Computed values

At the r2SCANh level, triclinic Cs$_{2}$PtAu$_{2}$(CN)$_{4}$ [P$\bar{1}$] shows a theoretical direct band gap of 2.89 eV, a theoretical SOC-corrected band gap of 2.67 eV, a ρ of 5.35 g/cc and a ΔE vs. competing phases of 167 meV/atom.

According to hybrid DFT (HSE06), tetragonal Sr$_{3}$Sc$_{2}$O$_{5}$I$_{2}$ [I4/mmm] has a theoretical direct band gap of 5.32 eV.

At the hybrid DFT (HSE06) level, Ti2(CN2)N2 [P-3m1] shows a theoretical direct band gap of 2.63 eV.

At the hybrid DFT (HSE06) level, rhombohedral Tl$_{2}$Sr(SeO$_{4}$)$_{2}$ [R$\bar{3}$m] shows a theoretical direct band gap of 5.45 eV.

At the DFT (r2SCAN) level, orthorhombic strontium chlorite [Ccce] shows a theoretical direct band gap of 2.87 eV.

At the r2SCAN+rVV10 level, monoclinic diantimony trioxide [C2] (non-spin-polarized) shows a theoretical direct band gap of 3.80 eV. Measurements on Sb2O3 (orthorhombic, Pccn) find an optical gap of 3.3 eV.

At the hybrid DFT (HSE06) level, trigonal CuRhS$_{2}$ [P3m1] shows a theoretical direct band gap of 1.71 eV.

At the DFT (r2SCAN) level, Li2NiF4 [P1] shows a theoretical direct band gap of 3.12 eV.